First-principles data

When Ni₂PtCoSi₄ (Amm2, orthorhombic) (Amm2-ordered, unlike-pair fraction 50%) is calculated with DFT-LDA (remark: doubtful: it includes the strain energy of another functional's geometry), the heat of formation is -0.42 eV atom⁻¹. When In₃Au₃Pd₄Ni₂ (P3m1, trigonal) is calculated with DFT-LDA (remark: doubtful: it includes the strain energy of another functional's geometry), the heat of formation is -0.23 eV atom⁻¹. When Mo₁₀Si₆C (P3̄1m, trigonal) is calculated with PET-MAD-S 1.6 (machine-learned potential), the heat of formation is -0.35 eV atom⁻¹. We ran r2SCAN-L on LaZnAl2Si (I4mm) and found that its heat of formation is -0.46 eV atom⁻¹. When IrMoTaMn (P4̄3m, cubic) is calculated with PET-OMat-S (machine-learned potential), the heat of formation is -0.22 eV atom⁻¹. We ran HSE06 hybrid DFT on NiPtCa₂O₆ (R3̄, rhombohedral) (remark: doubtful: it includes the strain energy of another functional's geometry) and found that its heat of formation is -1.56 eV atom⁻¹. When Al₄NiCo₅Ta₂ (I4/mmm, tetragonal) is calculated with OFR2, the heat of formation is -0.47 eV atom⁻¹. When GaAl₂InAs₂Sb₂ (Cm, monoclinic) is calculated with DFT (PBEsol), the heat of formation is -0.18 eV atom⁻¹. We ran r2SCAN meta-GGA on Co₈MoWTi₂ (P3m1, trigonal) (remark: doubtful) and found that its heat of formation is -0.09 eV atom⁻¹. We ran DFT (PBEsol) on TeSe₃O (P1, triclinic) and found that its heat of formation is -0.23 eV atom⁻¹. When Zn₃SnSe₃Te (R3m, rhombohedral) is calculated with DFT (PBEsol), the heat of formation is -0.43 eV atom⁻¹. When GeTe₅ (Cmcm, orthorhombic) is calculated with r2SCAN meta-GGA (remark: doubtful: it includes the strain energy of another functional's geometry), the heat of formation is 0.19 eV atom⁻¹. We ran DFT-LDA on ZrSn5Ga2O2 (Amm2) (remark: doubtful: it includes the strain energy of another functional's geometry) and found that its heat of formation is -0.63 eV atom⁻¹. When LiCaAs (P6̄m2, hexagonal) is calculated with DFT-LDA, the heat of formation is -0.96 eV atom⁻¹. When Rb2LiAlH6 (Fm-3m) is calculated with MACE-MPA-0 (machine-learned potential), the heat of formation is -0.30 eV atom⁻¹. We ran HSE06 hybrid DFT on TlNa₂SbO₄ (I4̄2m, tetragonal) and found that its heat of formation is -1.39 eV atom⁻¹. When SbAlI6 (C2/m) is calculated with r2SCAN+rVV10 (remark: doubtful: it includes the strain energy of another functional's geometry), the heat of formation is -0.83 eV atom⁻¹. When PdTe (P63/mmc) is measured, the formation enthalpy is -39 kJ/mol (298 K). We ran r2SCAN-L on NiAs-type palladium monotelluride and found that its heat of formation is -0.32 eV atom⁻¹. We ran SevenNet-l3i5 (machine-learned potential) on Zn₃Fe₂Ge (P6₃/mmc, hexagonal) and found that its heat of formation is 0.16 eV atom⁻¹. When InSc₂Te (R3m, rhombohedral) is calculated with r2SCAN meta-GGA, the heat of formation is -0.75 eV atom⁻¹. We ran SevenNet-l3i5 (machine-learned potential) on Ir₃Cr (Cmcm, orthorhombic) and found that its heat of formation is -0.25 eV atom⁻¹. We ran SevenNet-l3i5+D3(BJ) (machine-learned potential) on Sn₃GeO₈ (C222, orthorhombic) and found that its heat of formation is -1.63 eV atom⁻¹. When WC2 (R-3m) is calculated with optB86b-vdW, the heat of formation is 0.99 eV atom⁻¹. When Pd3Al (P63/mmc) is calculated with r2SCAN meta-GGA, the heat of formation is -0.62 eV atom⁻¹. We ran DFT (PBEsol) on AgGdOTe (P4/nmm, tetragonal) and found that its heat of formation is -1.87 eV atom⁻¹. We ran SevenNet-0 (machine-learned potential) on GaFe₆Ge (P4/mmm, tetragonal) and found that its heat of formation is -0.20 eV atom⁻¹. When Hg2TlAlCl4 (Cm) is calculated with RPA@r2SCAN (remark: doubtful: it includes the strain energy of another functional's geometry), the heat of formation is -1.19 eV atom⁻¹. We ran r2SCAN meta-GGA on NbBaAs₂ (P6₃/mmc, hexagonal) and found that its heat of formation is -0.87 eV atom⁻¹. We ran r2SCAN meta-GGA on Y2Au2ZnHg2 (P-1) (P-1 order with 75% unlike pairs) and found that its heat of formation is -0.61 eV atom⁻¹. We ran r2SCAN meta-GGA on Pb₂Si₂CGe₃ (Cmm2, orthorhombic) and found that its heat of formation is 0.44 eV atom⁻¹. When NbWMoS6 (P3m1) is calculated with rVV10, the heat of formation is -1.00 eV atom⁻¹. When Mg₃Hg₂S₄Se (I4̄m2, tetragonal) is calculated with HSE06 hybrid DFT, the heat of formation is -0.98 eV atom⁻¹.